Calculated properties

Calculations on gaseous SiI(OMe) (name: iodo(methoxo)silicon) with G0W0@ωB97X-D3(BJ)//ωB97X-D3(BJ) yield a binding energy of occupied level 1 (counted from the highest, with levels of like energy grouped) of 9.2 eV, a binding energy of occupied level 2 (counted from the highest, with levels of like energy grouped) of 9.9 eV, a binding energy of occupied level 3 (counted from the highest, with levels of like energy grouped) of 12.2 eV, a binding energy of occupied level 4 (counted from the highest, with levels of like energy grouped) of 13.7 eV, a binding energy of occupied level 5 (counted from the highest, with levels of like energy grouped) of 16.3 eV and a binding energy of occupied level 6 (counted from the highest, with levels of like energy grouped) of 17.9 eV.
With r2SCAN, we obtain for anatase-phase TiO2 (space group I41/amd) with 6.25% of the Ti atoms replaced by Sn (1.8×10²¹ cm⁻³) (neutral dopants in a periodic supercell, undoped r2SCAN lattice parameters) (remark: not checked against measurements) a mean linear lattice strain if the cell were freed of 0.459 %, a lattice strain along c if the cell were freed of 0.902 %, a lattice strain perpendicular to c if the cell were freed of 0.238 %, a linear lattice strain per dopant density of 2.51 Å³ and a calculated change in the band gap from the dopants' lattice strain alone of 0.009 eV.
Calculations on the reaction Hf(OiPr)3* + F* + iPrOH(g) → Hf(OiPr)4* + HF(g) at a top Hf atom (originally bonded to 6 F) on HfF4(100) (1.52 nm² cell) with ωB97M-V//r2SCAN+rVV10 (remark: not checked against measurements; a state may be metastable) yield a reaction energy of the ligand's uptake of 0.39 eV.
With DD-RSH-CAM, we obtain for magnesium replacing lead in rock-salt PbSe a distance from the Mg atom to its nearest neighbour, Se (charge 0) of 2.79 Å and a displacement of the Mg atom from the lattice site (charge 0) of 0.01 Å.